compound, case, method, remark, result
"wurtzite AlN with Mg on 12.5% of the cation sites and Hf on 12.5% of the cation sites, with the dopants confined to every second basal plane", "stress-free, Al36Mg6Hf6N48 cell", r²SCAN+rVV10, -, effective coordination number of Al 3.9; average length of bonds to Al 1.904 Å; effective coordination number of Mg 3.9; average length of bonds to Mg 2.025 Å; effective coordination number of Hf 3.9; average length of bonds to Hf 2.028 Å
"vacancy-compensated Al-doped Pca2₁ ZrO2, Al on 18.8% of cation sites and vacancies on 4.69% of O sites", "stress-free, one quasi-random Zr26Al6O61 cell", r²SCAN+rVV10, the polar phase is strongly distorted, effective coordination number of Al 4.6; average length of bonds to Al 1.855 Å; effective coordination number of Zr 6.4; average length of bonds to Zr 2.130 Å; effective coordination number of O 3.0; average length of bonds to O 2.065 Å